First-principles data

crystal	space group	case	functional	remark	ω_max(Γ) [cm-1]
rhombohedral ordered CdS0.2Se0.6Te0.2	R3m, #160	uniaxially strained by -2.4% along [11-20]	Stillinger-Weber (force field)	without LO-TO splitting	357